First-principles data

Ni4Zn3Al (I4/mmm, tetragonal) by HSE03 => minimum optical phonon frequency ω_min at the Γ point (imaginary modes negative) 156.3 1/cm